PBEsol gives the In3Ga2P2As3(010) surface (Cm, #8) (t_film = 8.2 Å) an EA of 3.98 eV.
HSE06 gives the (11-20) surface of CsScGeBr6 (P312) (14.0 Å film) an EA of 3.07 eV.